Simulation summary

Formula	Symmetry	Theory	E − E(I222) [meV atom⁻¹]
InGaTe2	I4/mcm	PET-MAD-S 1.6 (machine-learned potential)	-48.69